Formula; Space group; System; Method; Remark; Result
ordered RhSi0.5Ge0.5; Pmc21, #26; -; DFT (LDA); -; near-Fermi-level density of states (DOS, window half-width ≈ 0.2 eV) 0.350 states/eV per atom
Zr2TiSi3O12; P2, #3; -; rigid-ion Morse (force field); -; bulk modulus 41 GPa
HfSeS; Cm, #8; antimony on the selenium site (site 1 of 2), x_Sb = 11.1%; PBE0; doubtful; "total magnetic moment per cell 0.250 Bohr magnetons; largest local magnetic moment (spin contribution) 0.067 Bohr magnetons"
Pb2SeTe; R-3m; (11-20) surface, 9.0 Å film; DFT-PBE; -; "average distance from each atom to its closest neighbor 2.936 Å; film thickness (nucleus to nucleus) 7.152 Å; shortest interatomic distance 2.881 Å"